Simulation summary

amorphous In-Ga-Zn-O (In:Ga:Zn = 4:2:3), hydroxyl's O at interstitial H (charge +1) by DFT (r2SCAN) (remark: such values missed their lab check; a learned potential made the glass; some sites aren't minima in HSE06; some sites include a lasting rearrangement of the glass) -> mean absolute nuclear quadrupole coupling constant C_Q of oxygen-17 across the 6 sites bonded to 1 indium and 2 zinc neighbours 5.47 MHz
SiO2(101) (α-cristobalite, 4.9 single silanols/nm²), reaction O-AlCl2* + OH → O-AlCl(OH)* + Cl (ligand's substitution by a radical; following O-H* + AlCl3 → O-AlCl2* + HCl; the grafted Al is bonded to one O and one OH of the surface), cell area 1.63 nm² by r²SCAN+rVV10 (remark: charges from the smooth valence density) -> AIM charge of the reacting Al atom in the transition structure 2.48 e, AIM charge of the reacting Cl atom in the transition structure -0.34 e, AIM charge of the reacting O atom in the transition structure -1.17 e
EtSH adsorbed on bare bixbyite Y2O3(111), molecularly adsorbed at 0.52 per nm² by RPBE-D3//r²SCAN+rVV10 (remark: not checked against measurements; at best metastable, as a reacted form is lower in r2SCAN+rVV10) -> electronic adsorption energy ΔE_ads, exothermic negative -0.88 eV
conversion of surface-bound WCl5 and SiH3 into surface-bound WCl4 and SiH3Cl on W(110) by optB88-vdW//rev-vdW-DF2 (remark: this method puts whole depositions too far uphill) -> reaction energy for separately adsorbed reactants and products -0.02 eV
Ti-site-substituted CaTiO3 in the perovskite structure (2 Hf per 8 f.u.), stress-free P21 structure, one SQS configuration, axes of the pseudocubic cell with a ≤ b ≤ c by DFT (PBEsol) (remark: not checked against measurements; includes local shifts around the defects) -> site-averaged Ti polar displacement δa 0.000 angstrom, b component of the average Ti polar displacement 0.000 angstrom, mean polar off-centring of titanium along the c axis 0.006 angstrom, ionic polarization P_ion (nominal charges) 0.1 μC/cm²
rhombohedral Sb2Te3, point defect Cl(Te), 3a site, 6-fold coordinated by Sb, average neighbour distance 3.17 Å, with elemental reservoirs by r²SCAN+rVV10 with HSE06 band edges (remark: an unsure finite-size correction; not checked against measurements) -> defect formation energy at mid-gap -0.84 eV, favored charge state for the Fermi level at the gap center 1 e
YRh2Si2 [I4/mmm], r2SCAN structure by DFT (PBEsol) -> ⟨vF⟩ 5.55 ×10⁵ m/s
the gas-phase reaction SnH3(NHtBu) → SnH2 + tBuNH2 by PBE0-D3(BJ) -> magnitude of the imaginary frequency at the transition state 1370 cm^-1, breaking Sn-H bond length in the transition state 1.784 angstrom, breaking Sn-N bond length in the transition state 2.170 angstrom, TS N-H bond distance (bond being made) 1.594 angstrom
the gas-phase oxidative addition Ru(C2H5)Cp(CO) + Si2H6 → Ru(C2H5)(SiH3)2Cp(CO) by transition-state theory with Eckart tunneling on ωB97M-V//ωB97X-D3(BJ) (remark: this method missed its lab check on rates; may be far slower at low pressure) -> log₁₀ of the rate coefficient in cm³ molecule⁻¹ s⁻¹ at 100 °C in the high-pressure limit -21.5, log₁₀ of the rate coefficient in cm³ molecule⁻¹ s⁻¹ at 200 °C in the high-pressure limit -20.1, log₁₀ of the rate coefficient in cm³ molecule⁻¹ s⁻¹ at 300 °C in the high-pressure limit -19.1, log₁₀ of the rate coefficient in cm³ molecule⁻¹ s⁻¹ at 400 °C in the high-pressure limit -18.4
gaseous NH2OH, name: hydroxylamine by r²SCAN-D4//ωB97X-D3(BJ) (remark: this method's mean absolute error is over its lab check's limit) -> vertical ionisation energy (VIE) 10.39 eV
BN [F-43m], Fe on B's site, charge +1, no free-carrier scattering by PBEsol (partly with r²SCAN force constants) + T-matrix and Boltzmann transport (remark: the same calculation in r2SCAN missed its lab check on dopants that give free carriers; the defect's scattering is probably a little low; from a small supercell, whose images affect the defect strongly) -> defect density required to reduce the lattice thermal conductivity by 10% at room temperature 3.3e+18 cm⁻³, defect density required to reduce the lattice thermal conductivity by 50% at room temperature 7e+19 cm⁻³
clean Ru(0001) surface, reaction HfCp(NMe2)3 → C11H22HfN3* + H* (by C-H scission; HfCp(NMe2)3 = (cyclopentadienyl)tris(dimethylamido)hafnium) at a full inhibitor layer of butylphosphonic acid (bound by BuPO3H2 → PC4H10O3* + ½ H2; 5.7 per nm²), less one molecule per cell,, 1.57 nm² slab cell, gas phase at 10 Pa by transition-state theory on r²SCAN+rVV10 (remark: not checked against measurements; from a constrained structure, not a true saddle; the final products' energy is unknown; the reference layer relaxed to a lower form; with estimated vibrations) -> log10(net TOF / s⁻¹) at 150 °C, without competing reactions -55.1, log10(net TOF / s⁻¹) at 250 °C, without competing reactions -45.9, log10(net TOF / s⁻¹) at 350 °C, without competing reactions -39.6
N on O's site in amorphous In-Ga-Zn oxide (In:Ga:Zn = 1:2:1), at an O site originally bonded to Ga at 1.82 Å, Ga at 1.87 Å, In at 2.08 Å, Fermi level at the conduction band minimum, against ½N2 and ½O2 by hybrid DFT (HSE06) (remark: a learned potential made the glass; not checked against measurements, and a related check on crystals missed; a single hole may be bound too weakly; one site in one model) -> E_form, charge state 0 4.61 eV
rutile TiO2/HfO2 (100) superlattice, space group P2, 3 then 3 cation planes repeated, stress-free, crystal axes of the rutile prototype by PBEsol on r²SCAN+rVV10 geometries (remark: this method missed its lab check) -> ε∞,aa 5.60, b-axis optical permittivity 5.78, optical dielectric constant along the c axis 6.15
F⁻ attack on a GeH(OH)2-SiH3 cluster representing SiGe with Ge–Si bond rupture in aqueous medium, with 3 extra explicit water molecules and 1 M etchant, via an associative route by ωB97M-V/SMD//B3LYP-D4 (remark: this method missed its lab check; the change with temperature is unreliable; ωB97M-V's barriers for Ge and SiGe are far above those from measured etch rates) -> Gibbs free energy barrier at 80 °C (largest rise from the reactants or any preceding minimum) 142.2 kJ mol⁻¹, log10 of the reaction rate per bond in 1/s from the Eyring equation at 80 °C with 1 M etchant -8.2
gas-phase reaction MoO2Br2 + SiH3NHSiH3 → MoO(N(SiH3)2)(OH)Br2, second reactant: a molecular model of an imide bridge; surface modeled: silicon nitride by PBE0-D3(BJ)//ωB97X-D3(BJ) (remark: not checked against measurements) -> enthalpic barrier at 298 K from infinitely separated reactants along the singlet reaction path 84.5 kJ mol⁻¹